compound; space group; case; method; remark; result; experiment
Sm3NbO7; Cmcm; (101) surface; r2SCAN meta-GGA; may be polar; surface energy γ 1.19 J/m²; -
Ba2FeNbO6 (barium iron niobium oxide); Fm-3m, No. 225; -; r2SCAN meta-GGA; -; bulk modulus B 163 GPa; -
cubic Laves phase ZrW2; -; -; r2SCAN meta-GGA; -; "crystal density 13.71 g cm⁻³; formation energy with respect to competing phases -140 meV/atom; Fermi-level density of states 0.39 per eV per atom"; density = 14.31 g/cm³ (Cu2Mg type)
Gd4Al4O11 (gadolinium aluminum oxide); Pm, No. 6; neutral vacant O site, O-rich; r2SCAN meta-GGA; -; energy of formation 6.58 eV; -
Hf5Zr2N2 (hafnium zirconium nitride); C2/m, No. 12; (2 0 -3) face; r2SCAN meta-GGA; -; surface energy γ 1.68 J/m²; -
paraelectric Sn2P2S6; -; -; HSE06 hybrid DFT; -; calculated VBM–CBM gap 2.41 eV; -
Ge4 Se9; Pca21, No. 29; -; HSE06+D3; -; ΔE_f -0.26 eV/atom; -
BeP2 (beryllium phosphide); C2/c, No. 15; -; r2SCAN meta-GGA; -; "crystal density 2.49 g cm⁻³; formation energy with respect to competing phases -217 meV/atom; crystal binding energy relative to isolated atoms 3.92 eV/atom"; BeP2 (phase not stated): density = 2.49 g/cm³